DFT results

Calculations on the Na_Hf defect in m-hafnium(IV) oxide (charge -3, C1 symmetry, atom: the defect's Na, with 7 O as neighbours) with DFT (r2SCAN) yield an Einstein frequency along the stiffest axis (all other atoms fixed) of 294 cm⁻¹, a middle principal Einstein frequency of the atom with the rest of the lattice held fixed of 282 cm⁻¹ and a ν̃_E (softest axis, all other atoms fixed) of 250 cm⁻¹.

With DFT (r2SCAN), we obtain for the (C_i–C_i) defect complex in 4H-carborundum (4H polytype, charge +1, Cs symmetry, atom: one of the defect's two C, with 2 C and 1 Si as neighbours) an Einstein frequency along the stiffest axis (all other atoms fixed) of 1402 cm⁻¹, a middle principal Einstein frequency of the atom with the rest of the lattice held fixed of 900 cm⁻¹ and a ν̃_E (softest axis, all other atoms fixed) of 413 cm⁻¹.